Relaxed structures from a DFT study of O on P's site at the P core of the 30° Shockley partial in GaP (F-43m)

They can include metastable forms and reference structures, such as a clean host or a free molecule. Learned potentials proposed many of the starting structures, and made any amorphous part.

The defect in the dipole's cell (Ga288OP287, charge +1), relaxed in r2SCAN:
576
Lattice="20.6184 -18.908 0.9328 19.5518 18.908 -0.8187 0 0 15.4207" pbc="T T T"
P 12.019 9.033 -0.342
Ga 27.621 9.865 -0.278
P 16.522 5.885 -0.175
Ga 25.431 6.697 -0.189
P 18.738 9.031 -0.158
P 25.414 9.051 -0.198
Ga 14.26 9.814 -0.228
Ga 20.966 9.82 -0.151
P 14.286 12.187 -0.209
P 21.063 2.743 -0.06
Ga 16.569 3.524 -0.111
Ga 23.273 3.54 -0.08
P 23.22 5.896 -0.138
Ga 18.753 6.67 -0.142
P 20.978 12.18 -0.121
Ga 16.53 12.966 -0.135
Ga 23.202 12.975 -0.145
P 16.593 15.332 -0.059
P 23.236 15.329 -0.074
Ga 18.841 16.131 -0.029
P 12.277 -0.436 0.097
Ga 21.169 0.386 0.055
Ga 25.825 -2.758 0.248
Ga 12.446 -2.78 0.268
P 28.168 -6.686 0.396
Ga 10.283 -5.915 0.417
P 10.261 -3.576 0.419
P 30.423 -3.466 0.406
Ga 30.406 -5.866 0.49
P 8.072 -6.703 0.572
Ga 5.893 -2.755 0.713
Ga 32.694 -2.741 0.802
P 6.049 -0.403 0.843
Ga 3.865 0.39 0.885
P 39.634 -0.407 1.043
Ga 37.435 0.403 1.094
P 32.902 -0.374 1.167
P 4.091 2.747 1.151
Ga 6.381 3.458 1.225
P 6.407 5.848 1.315
Ga 33.194 3.641 1.421
P 33.206 5.979 1.464
Ga 8.647 6.637 1.502
P 10.979 2.686 1.646
P 30.974 2.92 1.624
Ga 28.751 6.754 1.614
P 28.742 9.095 1.628
Ga 10.895 9.837 1.561
Ga 13.194 3.516 1.743
P 13.16 5.883 1.664
P 26.555 5.919 1.73
Ga 15.394 6.67 1.739
P 15.385 9.037 1.713
Ga 24.295 9.823 1.74
P 9.06 -0.529 1.783
P 17.708 2.743 1.84
Ga 26.591 3.564 1.791
P 19.877 5.885 1.795
Ga 22.097 6.675 1.788
P 22.076 9.031 1.775
Ga 17.621 9.819 1.766
P 17.64 12.183 1.795
P 24.295 12.174 1.768
Ga 19.873 12.972 1.815
P 24.397 2.75 1.851
Ga 19.931 3.527 1.854
P 19.925 15.334 1.892
Ga 22.159 16.137 1.877
P 15.588 -0.399 1.992
P 22.319 -0.406 1.984
P 28.924 -0.395 1.971
Ga 11.153 0.336 2.03
Ga 17.812 0.386 1.973
Ga 24.523 0.394 1.963
Ga 30.977 0.642 2.013
P 18.019 -16.139 2.104
Ga 20.253 -15.345 2.079
P 20.232 -3.544 2.107
Ga 15.753 -2.752 2.12
Ga 22.453 -2.764 2.117
P 20.304 -12.984 2.158
Ga 15.878 -12.164 2.21
Ga 22.541 -12.205 2.173
P 15.871 -9.814 2.235
P 22.556 -9.84 2.202
Ga 24.795 -9.068 2.25
Ga 18.095 -9.037 2.197
P 18.068 -6.681 2.181
P 24.783 -6.699 2.226
Ga 13.601 -5.899 2.248
Ga 20.291 -5.902 2.171
P 13.55 -3.546 2.203
P 26.979 -3.541 2.214
Ga 11.406 -9.019 2.347
Ga 27.017 -5.913 2.298
Ga 29.215 -2.746 2.271
P 29.282 -9.883 2.396
P 11.379 -6.665 2.357
P 31.534 -6.683 2.448
Ga 9.152 -2.752 2.36
Ga 6.956 -5.942 2.522
Ga 33.786 -5.929 2.642
P 6.973 -3.607 2.587
P 33.84 -3.558 2.716
Ga 36.108 -2.783 2.81
P 2.769 -0.403 2.829
Ga 7.231 0.371 2.824
Ga 0.565 0.399 2.889
P 36.327 -0.417 3.006
Ga 34.156 0.406 3.071
P 7.485 2.715 3.196
P 34.262 2.779 3.304
Ga 32.097 6.755 3.408
Ga 9.765 3.435 3.489
P 9.774 5.83 3.468
P 29.861 6.03 3.538
P 12.016 9.036 3.516
Ga 29.856 3.713 3.552
Ga 12.01 6.652 3.564
Ga 14.257 9.818 3.63
Ga 27.628 9.844 3.579
P 14.348 2.735 3.705
P 27.711 2.776 3.715
P 16.525 5.887 3.683
P 23.223 5.893 3.715
Ga 18.754 6.671 3.715
Ga 25.435 6.693 3.665
P 18.738 9.032 3.697
P 25.414 9.045 3.657
Ga 20.965 9.819 3.705
P 14.281 12.191 3.65
P 20.976 12.18 3.735
Ga 16.525 12.967 3.724
Ga 23.2 12.971 3.71
P 21.066 2.742 3.792
Ga 16.577 3.525 3.752
Ga 23.275 3.536 3.773
P 16.579 15.332 3.806
P 23.243 15.331 3.784
Ga 18.823 16.131 3.83
P 18.983 -0.401 3.898
P 25.611 -0.409 3.925
Ga 14.465 0.381 3.928
Ga 21.193 0.385 3.896
Ga 27.786 0.41 3.878
P 21.347 -16.142 3.999
Ga 23.596 -15.354 4.012
Ga 16.93 -15.332 4.049
P 16.893 -3.543 4.042
Ga 19.105 -2.758 4.022
P 12.242 -0.417 4.025
P 16.97 -12.973 4.122
P 23.651 -12.992 4.102
Ga 19.198 -12.19 4.093
P 19.204 -9.83 4.122
Ga 21.435 -9.051 4.125
P 21.414 -6.69 4.108
Ga 16.949 -5.899 4.106
Ga 23.646 -5.917 4.137
P 23.59 -3.554 4.067
Ga 12.426 -2.764 4.132
Ga 25.816 -2.765 4.106
Ga 25.902 -12.233 4.162
P 25.922 -9.856 4.187
P 12.538 -9.814 4.243
Ga 14.759 -9.036 4.172
P 14.733 -6.687 4.158
Ga 28.162 -9.068 4.297
P 28.17 -6.683 4.25
Ga 10.262 -5.887 4.308
Ga 30.41 -5.869 4.343
P 10.217 -3.521 4.321
P 30.435 -3.47 4.26
P 8.064 -6.719 4.428
Ga 5.92 -2.792 4.549
Ga 32.717 -2.764 4.64
P 6.095 -0.427 4.722
Ga 3.893 0.397 4.777
P 39.592 -0.407 4.91
P 33.017 -0.407 4.983
Ga 37.399 0.406 4.97
Ga 30.966 0.641 4.951
P 4.081 2.761 5.011
Ga 6.34 3.541 5.087
P 6.391 5.903 5.182
Ga 33.204 3.641 5.253
P 33.207 5.98 5.316
P 30.99 2.906 5.428
Ga 8.645 6.652 5.355
Ga 10.895 9.845 5.418
P 10.94 2.666 5.507
P 13.149 5.868 5.52
Ga 28.748 6.747 5.492
P 28.744 9.082 5.494
Ga 13.187 3.496 5.597
Ga 26.586 3.562 5.634
P 19.882 5.888 5.649
P 26.551 5.914 5.588
Ga 15.388 6.661 5.594
Ga 22.101 6.674 5.642
P 15.381 9.029 5.568
P 22.075 9.029 5.629
Ga 17.617 9.812 5.621
Ga 24.294 9.814 5.594
P 17.636 12.177 5.649
P 24.288 12.165 5.626
P 17.726 2.745 5.694
P 24.392 2.747 5.71
Ga 19.943 3.531 5.709
Ga 19.868 12.967 5.669
P 19.917 15.329 5.742
Ga 22.145 16.134 5.726
P 15.678 -0.407 5.823
P 29.027 -0.364 5.786
Ga 17.875 0.389 5.814
Ga 24.504 0.391 5.839
Ga 20.243 -15.341 5.936
P 22.303 -0.408 5.853
P 18.008 -16.136 5.963
P 20.301 -12.981 6.013
Ga 22.537 -12.197 6.029
P 18.067 -6.682 6.038
Ga 20.291 -5.904 6.029
P 13.58 -3.569 6.028
P 20.231 -3.545 5.965
Ga 15.78 -2.763 5.965
Ga 22.452 -2.766 5.975
Ga 11.171 0.35 6.015
Ga 15.88 -12.166 6.064
P 15.871 -9.816 6.092
P 22.555 -9.834 6.057
Ga 24.795 -9.064 6.104
Ga 18.095 -9.038 6.054
P 24.787 -6.694 6.08
Ga 13.618 -5.921 6.092
P 26.99 -3.531 6.066
Ga 29.228 -2.72 6.113
Ga 11.42 -9.068 6.186
P 11.41 -6.73 6.179
Ga 27.023 -5.905 6.152
P 29.282 -9.872 6.252
P 31.532 -6.676 6.308
Ga 6.952 -5.968 6.378
Ga 9.16 -2.889 6.356
Ga 33.783 -5.92 6.504
P 6.95 -3.627 6.459
P 33.828 -3.544 6.587
Ga 36.095 -2.769 6.674
P 2.731 -0.404 6.672
Ga 0.543 0.404 6.729
Ga 7.062 0.401 6.72
P 36.264 -0.398 6.887
P 9.148 -0.599 7.043
Ga 34.068 0.452 6.974
P 7.457 2.73 7.029
P 34.242 2.806 7.168
P 9.765 5.837 7.321
Ga 32.094 6.748 7.27
Ga 9.755 3.449 7.352
Ga 29.871 3.62 7.396
P 29.876 5.967 7.392
Ga 12.007 6.653 7.419
P 12.015 9.036 7.37
Ga 27.62 9.834 7.434
P 16.531 5.893 7.536
Ga 25.429 6.685 7.523
P 25.409 9.035 7.513
Ga 14.258 9.816 7.484
P 14.284 12.188 7.503
P 14.371 2.736 7.554
P 27.703 2.783 7.567
Ga 16.592 3.535 7.601
Ga 23.274 3.536 7.631
P 23.218 5.891 7.573
Ga 18.759 6.673 7.57
P 18.737 9.033 7.553
Ga 20.964 9.817 7.561
P 20.968 12.175 7.591
Ga 16.528 12.967 7.578
Ga 23.19 12.961 7.565
P 23.211 15.318 7.637
Ga 27.867 0.44 7.691
P 21.065 2.741 7.652
P 16.587 15.333 7.655
Ga 18.834 16.133 7.688
P 12.47 -0.449 7.823
P 18.97 -0.401 7.776
P 25.669 -0.399 7.767
Ga 14.623 0.39 7.751
Ga 21.179 0.384 7.766
P 21.338 -16.139 7.854
Ga 16.924 -15.33 7.911
Ga 23.581 -15.345 7.871
P 16.892 -3.545 7.904
P 23.597 -3.55 7.922
Ga 19.105 -2.758 7.881
P 16.968 -12.972 7.98
P 23.645 -12.984 7.958
Ga 19.199 -12.19 7.952
Ga 25.891 -12.213 8.034
P 19.207 -9.83 7.979
Ga 21.438 -9.051 7.984
Ga 14.754 -9.042 8.03
P 14.729 -6.691 8.02
P 21.418 -6.689 7.964
Ga 16.947 -5.902 7.966
Ga 23.651 -5.915 7.994
Ga 12.495 -2.812 7.968
Ga 25.824 -2.759 7.958
P 12.529 -9.814 8.115
P 25.917 -9.843 8.051
P 28.168 -6.681 8.108
Ga 10.318 -6.054 8.147
P 10.348 -3.745 8.146
P 30.424 -3.463 8.117
Ga 28.161 -9.065 8.155
Ga 30.406 -5.862 8.201
P 8.072 -6.739 8.278
Ga 5.867 -2.795 8.401
Ga 32.695 -2.739 8.513
P 5.906 -0.423 8.57
Ga 3.761 0.416 8.648
P 39.627 -0.406 8.774
Ga 37.429 0.404 8.815
P 32.904 -0.372 8.876
P 4.06 2.766 8.867
Ga 6.333 3.527 8.946
P 6.387 5.892 9.041
Ga 33.195 3.641 9.134
P 33.207 5.978 9.179
Ga 8.641 6.644 9.217
P 9.213 -0.608 9.307
P 10.982 2.687 9.337
P 30.974 2.92 9.336
Ga 28.751 6.747 9.329
P 28.744 9.087 9.346
Ga 10.893 9.838 9.274
Ga 13.207 3.518 9.441
P 13.16 5.883 9.37
P 26.555 5.915 9.444
Ga 15.395 6.671 9.448
P 15.385 9.036 9.425
Ga 24.298 9.82 9.449
Ga 26.591 3.561 9.503
P 19.88 5.888 9.507
Ga 22.101 6.676 9.5
P 22.078 9.032 9.485
Ga 17.62 9.818 9.478
P 17.638 12.183 9.507
P 24.297 12.172 9.474
Ga 19.872 12.97 9.529
P 17.719 2.744 9.554
P 24.397 2.749 9.564
Ga 19.939 3.53 9.567
P 19.922 15.332 9.605
Ga 22.154 16.134 9.593
P 15.65 -0.404 9.734
P 22.32 -0.407 9.701
P 28.923 -0.395 9.682
Ga 11.307 0.358 9.674
Ga 17.857 0.389 9.702
Ga 24.523 0.393 9.676
Ga 30.977 0.642 9.723
P 18.014 -16.138 9.819
Ga 20.247 -15.343 9.798
P 20.234 -3.544 9.821
Ga 15.784 -2.76 9.831
Ga 22.455 -2.765 9.83
P 20.302 -12.982 9.873
Ga 15.879 -12.166 9.923
Ga 22.539 -12.203 9.893
P 15.872 -9.816 9.949
P 22.554 -9.839 9.918
Ga 18.096 -9.038 9.91
P 18.07 -6.683 9.894
P 24.782 -6.699 9.941
Ga 20.293 -5.903 9.884
P 13.587 -3.57 9.905
P 26.977 -3.54 9.925
Ga 24.793 -9.068 9.972
Ga 13.618 -5.922 9.959
Ga 27.016 -5.912 10.01
Ga 9.198 -2.89 9.993
Ga 29.214 -2.745 9.982
P 29.279 -9.878 10.109
Ga 11.419 -9.058 10.075
P 11.406 -6.715 10.098
P 31.533 -6.682 10.16
Ga 6.962 -5.956 10.219
P 6.982 -3.613 10.27
Ga 33.785 -5.929 10.355
P 33.838 -3.558 10.428
Ga 7.224 0.355 10.378
Ga 36.106 -2.784 10.524
P 2.757 -0.409 10.594
Ga 0.555 0.4 10.63
P 36.322 -0.418 10.724
Ga 34.153 0.406 10.785
P 7.502 2.684 10.849
P 34.261 2.778 11.018
Ga 32.099 6.75 11.13
Ga 9.772 3.42 11.197
P 9.773 5.817 11.172
P 12.014 9.028 11.226
Ga 29.856 3.713 11.265
P 29.862 6.029 11.253
Ga 12.007 6.642 11.275
Ga 14.255 9.813 11.341
Ga 27.631 9.857 11.292
P 14.342 2.731 11.41
P 27.712 2.776 11.427
P 16.523 5.884 11.392
P 23.226 5.897 11.427
Ga 18.754 6.671 11.426
Ga 25.437 6.7 11.377
P 18.74 9.033 11.408
P 25.418 9.053 11.368
Ga 20.969 9.823 11.417
P 14.279 12.187 11.362
P 20.986 12.184 11.445
Ga 16.524 12.964 11.437
Ga 23.213 12.978 11.42
P 21.069 2.744 11.506
Ga 16.575 3.523 11.461
Ga 23.277 3.539 11.486
P 16.579 15.329 11.518
P 23.266 15.336 11.485
Ga 18.824 16.127 11.546
P 18.992 -0.401 11.633
P 25.612 -0.408 11.638
Ga 14.463 0.381 11.63
Ga 21.2 0.388 11.619
Ga 27.786 0.41 11.589
P 21.346 -16.141 11.719
Ga 23.596 -15.356 11.745
Ga 19.11 -2.758 11.74
P 12.23 -0.433 11.703
Ga 16.928 -15.331 11.765
P 16.969 -12.973 11.836
P 23.65 -12.993 11.824
Ga 19.197 -12.189 11.808
P 19.204 -9.829 11.836
Ga 21.434 -9.051 11.841
P 21.414 -6.69 11.822
Ga 16.953 -5.9 11.823
P 23.59 -3.553 11.781
P 16.898 -3.544 11.765
Ga 12.452 -2.777 11.808
Ga 25.815 -2.765 11.819
Ga 25.902 -12.239 11.907
P 25.922 -9.861 11.913
Ga 14.761 -9.036 11.889
P 14.737 -6.687 11.88
Ga 23.645 -5.916 11.852
P 12.542 -9.82 11.977
Ga 28.161 -9.07 12.013
P 28.168 -6.684 11.963
Ga 10.264 -5.879 12.014
P 10.236 -3.497 11.999
P 30.433 -3.472 11.971
P 8.067 -6.7 12.138
Ga 30.409 -5.87 12.055
Ga 5.945 -2.776 12.24
Ga 32.715 -2.766 12.352
P 6.267 -0.436 12.411
Ga 4.009 0.376 12.493
P 39.583 -0.411 12.636
P 33.013 -0.409 12.695
Ga 37.393 0.406 12.688
Ga 30.964 0.64 12.663
P 4.119 2.741 12.722
Ga 6.403 3.446 12.819
P 6.416 5.837 12.902
Ga 33.204 3.639 12.967
P 33.209 5.977 13.034
P 30.99 2.905 13.14
Ga 8.652 6.636 13.068
Ga 10.895 9.838 13.128
P 10.89 2.588 13.209
P 13.131 5.833 13.227
Ga 28.749 6.758 13.204
P 28.743 9.097 13.207
Ga 13.149 3.445 13.304
Ga 26.588 3.567 13.346
P 26.553 5.921 13.3
Ga 15.373 6.642 13.303
P 15.375 9.015 13.278
P 22.089 9.045 13.34
Ga 17.613 9.806 13.331
Ga 24.31 9.845 13.305
P 24.322 12.206 13.335
P 17.718 2.746 13.406
P 24.395 2.751 13.422
Ga 19.939 3.533 13.42
P 19.884 5.892 13.36
Ga 22.106 6.685 13.353
P 17.639 12.172 13.359
Ga 19.874 12.965 13.379
Ga 22.168 16.131 13.433
P 15.633 -0.403 13.547
P 29.026 -0.365 13.497
Ga 17.843 0.39 13.532
P 19.932 15.327 13.45
P 22.308 -0.406 13.57
Ga 10.949 0.21 13.628
Ga 24.508 0.394 13.554
P 18.009 -16.137 13.677
Ga 20.245 -15.342 13.654
P 20.3 -12.982 13.728
Ga 22.537 -12.199 13.748
Ga 20.291 -5.903 13.742
P 13.557 -3.549 13.748
P 20.231 -3.544 13.682
Ga 15.762 -2.759 13.677
Ga 22.451 -2.764 13.689
Ga 15.879 -12.164 13.778
P 15.871 -9.813 13.808
P 22.556 -9.836 13.771
Ga 24.796 -9.065 13.823
Ga 18.095 -9.036 13.768
P 18.067 -6.68 13.755
P 24.787 -6.695 13.794
Ga 13.611 -5.901 13.805
P 26.991 -3.532 13.778
Ga 29.228 -2.721 13.825
Ga 11.413 -9.037 13.905
P 11.396 -6.689 13.903
Ga 27.023 -5.906 13.864
O 9.223 -0.673 13.851
P 29.283 -9.884 13.961
P 31.531 -6.681 14.017
Ga 9.19 -2.62 13.971
Ga 6.99 -5.89 14.091
Ga 33.781 -5.923 14.215
P 7.006 -3.525 14.166
P 33.827 -3.547 14.297
Ga 36.094 -2.772 14.384
P 2.778 -0.411 14.359
Ga 0.579 0.401 14.428
Ga 7.532 0.189 14.452
P 36.256 -0.401 14.599
Ga 34.064 0.45 14.686
P 7.574 2.603 14.749
P 34.242 2.803 14.88
P 9.782 5.834 15.03
Ga 32.092 6.758 14.98
Ga 9.791 3.451 15.078
Ga 29.871 3.623 15.106
P 29.876 5.971 15.101
Ga 12.015 6.651 15.129
P 14.34 2.729 15.265
P 27.704 2.785 15.277
Ga 14.476 0.376 15.44
Ga 27.869 0.442 15.402
P 18.955 -0.4 15.484
P 25.673 -0.398 15.479
P 21.358 -16.142 15.561
Ga 23.609 -15.361 15.581
Ga 16.923 -15.331 15.622
P 16.876 -3.538 15.618
P 23.599 -3.548 15.633
Ga 19.092 -2.756 15.593
P 16.968 -12.973 15.691
P 23.656 -12.996 15.666
Ga 19.197 -12.19 15.663
Ga 25.908 -12.242 15.74
P 19.207 -9.83 15.69
Ga 21.437 -9.05 15.694
Ga 14.75 -9.029 15.742
P 14.72 -6.677 15.733
P 21.419 -6.688 15.675
Ga 16.94 -5.895 15.678
Ga 23.65 -5.913 15.704
P 25.924 -9.863 15.758
P 12.525 -9.8 15.824
Ga 28.162 -9.073 15.864
